crystal & space group & case & functional & surface energy [J m-2] \\
\hline
B2NP & P3m1 & (11-20) surface, 7.2 Å film & PET-OMAD-S (machine-learned potential) & 0.30 \\